DFT results

one HCl molecule on free-standing monolayer h-BN with a six-atom hole (one ring) whose 6 rim atoms each carry one H was studied in rev-vdW-DF2 on r²SCAN+rVV10 geometries (remark: r2SCAN+rVV10 missed its lab check on the few such cases measured), where its physisorption energy E_phys (negative if exothermic) equals -0.251 eV.
Within r²SCAN + a Boltzmann size-effect model, Au2InGa2 (space group P63/mmc) ((10-10) top surface, current along [-12-10], single crystal with fully diffuse surfaces) (remark: not checked against measurements; its bulk resistivity comes from a calculation that missed its lab check) is found to have a ρ_film (5 nm, 295 K) of 19.0 micro-ohm cm, a ρ_film (10 nm, 295 K) of 14.6 micro-ohm cm and a ρ_film (20 nm, 295 K) of 12.1 micro-ohm cm.
The etch step (*Si)3SiF + HCl(g) → (*Si)2SiClF + *SiH (HCl breaking the Si-Si back bond) on Si(111), with one F on each top Si atom (1.15 nm² cell) was studied in r²SCAN+rVV10, where its bond length d_Si–Cl in the product for the bond formed in the reaction equals 2.05 Å and its bond length d_Si–H in the product for the bond formed in the reaction equals 1.50 Å.
Within RPBE, boron interstitial at the coincident-site interface joining RuAl(110) to the Ti-terminated TiN(111) face (one solute atom per 1.64 nm², matched at 13:21 surface cells, rotated by 11.3°, TiN strained by 1.7% and -1.2%) (remark: not checked against measurements; an idealized interface, with no sites tried inside the TiN) is found to have an energy of the solute at its most stable segregation site minus that at an interstitial site in bulk RuAl of -0.95 eV.